Calculated properties

NbTaCa2O4F2 (space group Pbcm) was studied in r²SCAN, where its heat of formation equals -3.31 eV/atom.
Pt2ThS4 (space group I41/a) was studied in r2SCAN+D4, where its heat of formation equals -1.25 eV/atom.
SnHgCaSr(101) surface (space group P4/nmm) was studied in r²SCAN, where its ionisation energy equals 2.97 eV.
Within the Boltzmann equation for a metal (r2SCAN, scaled by Ziman's formula, with PBEsol's spin-orbit correction), Be4PtPd (space group Pmn2_1) (spin-orbit: if heavy) is found to have a Ziman resistivity ρe-ph at T = 77 K (r²SCAN plus SOC correction, if any) of 2.34 μΩ cm.
Li2HgSiSe4 (space group I-4) was studied in r2SCAN+rVV10, where its V/N equals 24.0 Å³/atom.
Within r²SCAN, GaFe3GeTe3 (space group P-3m1) is found to have a ρ_calc of 6.22 g/cm^3, a formation energy with respect to competing phases of 33 meV atom⁻¹, a crystal binding energy relative to isolated atoms of 3.60 eV/atom and a density of states at the Fermi energy of 0.34 per eV per atom.
NiMoB2 (space group Pnma) was studied in r²SCAN, where its incompressibility equals 306 GPa.
Within r²SCAN, Sr3Hg4CdO8 (space group R-3m) is found to have a ρ_calc of 7.07 g/cm^3, a formation energy with respect to competing phases of 18 meV atom⁻¹ and a crystal binding energy relative to isolated atoms of 3.51 eV/atom.